When Al5Si4C4N5 (space group P3m1) is calculated with HSE06, the calculated electronic band gap is 1.4 eV. We ran r²SCAN on Y2ThNi2 (space group Pnnm) and found that its K0 is 64 GPa. When the (10-10) surface of RaNbO3 (space group P63/mmc) is calculated with r2SCAN+rVV10, the surface energy γ is 1.4 J/m^2. We ran r²SCAN on NiPd4SnSi (space group P4/mmm) and found that its K0 is 176 GPa.